{"compound": "Y₄ScCu₅(110) slab", "space_group": "P4/mmm", "system": "d_slab = 9.6 Å", "method": "r²SCAN", "density of states within about 0.2 eV of the Fermi level [states/eV per atom]": 0.872}
{"compound": "Sc2Pd", "space_group": "Fd-3m", "system": "Hf substituting for Sc (14-fold site), 1 in 16", "method": "GGA-PBEsol", "substitution energy [eV]": 0.4}
{"compound": "Cd2Hg2SSe3", "space_group": "R3m", "system": "neutral Se vacancy (next to 1 Cd and 3 Hg), 32-atom cell, from the pure elements", "method": "LDA", "remark": "doubtful: it includes the strain energy of another functional's geometry", "formation energy [eV]": 2.9}
{"compound": "PtSSe", "space_group": "P3m1", "method": "r²SCAN", "density of states within about 0.4 eV of the Fermi level [states/eV per atom]": 0.100}
{"compound": "V₆RhNi", "space_group": "Pm3̄", "method": "LAK", "density of states within about 0.4 eV of the Fermi level [states/eV per atom]": 0.989}
{"compound": "HfPdZn₄", "space_group": "P6/mmm", "system": "cadmium on the zinc site, 1-in-24 replacement", "method": "r²SCAN", "density of states within about 0.4 eV of the Fermi level [states/eV per atom]": 0.316}
{"compound": "BaLaNO", "space_group": "R3m", "system": "strontium on the lanthanum site, 1-in-7 replacement", "method": "GGA-PBEsol", "remark": "doubtful", "net spin moment of the cell [μB]": 0.567, "largest spin moment on one atom [μB]": 0.064}
{"compound": "Pb₂CdS₃", "space_group": "P3̄m1", "system": "neutral cadmium-on-lead antisite defect, relative to the pure elements, supercell of 24 atoms", "method": "GGA-PBEsol", "formation energy [eV]": 0.2}
{"compound": "TaNb5Mo6", "space_group": "Immm", "system": "(001) surface, 13.5 Å film", "method": "HSE", "calculated band gap [eV]": 0.0}
{"compound": "ordered Ta₀.₂₅Nb₀.₇₅W", "space_group": "I4mm", "method": "PBEsol+DMFT", "calculated band gap [eV]": 0.0}
{"compound": "TaSe₂", "space_group": "P6̄m2", "system": "bismuth on the selenium site (site 3 of 4), 1-in-24 replacement", "method": "vdW-DF3-opt2", "remark": "doubtful: it includes the strain energy of another functional's geometry", "substitution energy [eV]": 2.2}
{"compound": "TiNbAl₂", "space_group": "P4/mmm", "method": "AM05", "density of states within about 0.4 eV of the Fermi level [states/eV per atom]": 0.630}
{"compound": "Co₃Pt₂Ni₃", "space_group": "P4̄m2", "system": "zinc on the cobalt site (next to 2 Co, 6 Ni and 4 Pt), 1-in-12 replacement", "method": "GGA-PBEsol", "substitution energy [eV]": -0.5}
{"compound": "RhNiSi₂", "space_group": "P4mm", "system": "platinum on the nickel site, 1-in-8 replacement", "method": "HSE", "density of states within about 0.4 eV of the Fermi level [states/eV per atom]": 0.241}
{"compound": "ZrNbSi₄", "space_group": "F222", "method": "GGA-PBEsol", "volume [Å³ per atom]": 15}
{"compound": "MgAl₂SeS₃", "space_group": "Cm", "method": "HSE", "formation energy [eV per atom]": -1.3}
{"compound": "Mg₂C(110) slab", "space_group": "Fm3̄m", "system": "d_slab = 7.7 Å", "method": "HSE", "calculated band gap [eV]": 0.9}
{"compound": "NbAuAl(112̄0) slab", "space_group": "P6̄m2", "system": "d_slab = 6.6 Å", "method": "HSE12s", "remark": "doubtful: the smearing may have much effect on the result", "work function [eV]": 4.7}
{"compound": "TiRu₃Al₂(101) slab", "space_group": "P4/mmm", "system": "d_slab = 11.4 Å", "method": "GAM", "remark": "doubtful: it includes the strain energy of another functional's geometry", "surface energy [J/m²]": 3.1}
{"compound": "Nb₂PdSi₂(101) slab", "space_group": "P4/mbm", "system": "d_slab = 12.7 Å", "method": "HISS", "work function [eV]": 3.9}
{"compound": "W₃Cr(110) slab", "space_group": "Fm3̄m", "system": "d_slab = 6.5 Å", "method": "r²SCAN", "remark": "doubtful", "density of states within about 0.2 eV of the Fermi level [states/eV per atom]": 0.898}
{"compound": "Cu₄Si₂Se₅S", "space_group": "Cm", "method": "HSE", "volume [Å³ per atom]": 20}
{"compound": "La₃Pt₄", "space_group": "R3̄", "system": "cobalt on the platinum site (site 2 of 3), 1-in-16 replacement", "method": "r²SCAN", "substitution energy [eV]": 2.8}
{"compound": "Zr₆C₅O", "space_group": "C2/m", "system": "boron on the carbon site (site 1 of 3), 1-in-20 replacement", "method": "PET-OMAD-S (machine-learned potential)", "substitution energy [eV]": 1.2}
{"compound": "rock-salt SrS", "space_group": "Fm-3m", "system": "(001) surface, 14.9 Å film", "method": "r²SCAN", "mean distance to the nearest neighbour [Å]": 2.996, "distance between the film's outermost nuclei [Å]": 12.10, "shortest distance between two atoms [Å]": 2.964}
{"compound": "BaSrPbF₆", "space_group": "Imm2", "method": "r²SCAN", "electron effective mass [electron masses]": 0.90}
{"compound": "Cd₄FeOTe₂Se₂", "space_group": "C2", "method": "GGA-PBEsol", "magnetic moment [μB per atom]": 0.4}
{"compound": "ZrHgS2", "space_group": "R-3m", "system": "(11-20) surface, 5.4 Å film", "method": "SG4", "remark": "doubtful: it includes the strain energy of another functional's geometry", "surface energy [J/m²]": 0.7}
{"compound": "YTi₂Co₂(100) slab", "space_group": "I4/mmm", "system": "d_slab = 12.3 Å", "method": "HISS", "calculated band gap [eV]": 0.0}
{"compound": "Ta₂Sn₂S₇Se", "space_group": "P3m1", "system": "arsenic on the sulfur site (site 1 of 7), 1-in-28 replacement", "method": "HSEsol", "density of states within about 0.4 eV of the Fermi level [states/eV per atom]": 0.276}
{"compound": "Ti2VMo2", "system": "(0001) film, about 14 Å thick (on the ordered crystal's own axes)", "method": "r²SCAN", "work function [eV]": 3.5}
{"compound": "Rh₃NiAl₄", "space_group": "P4/mmm", "system": "copper on the rhodium site (14-fold site), 1-in-12 replacement", "method": "HSE", "substitution energy [eV]": 2.4}